{"formula": "tetragonal Al3RhRu4Ti2", "sg": "P4mm, no. 99", "case": "(110)-plane biaxial strain: -2.25%", "xc": "PBEsol", "remark": "doubtful", "E(ε) − E(0) [meV per atom]": 20.22}
{"formula": "monoclinic Mo3W4", "sg": "C2/m, no. 12", "case": "ε = +1.5% along [001], all other strain components zero", "xc": "PBE", "calculated bandgap [eV]": 0.00}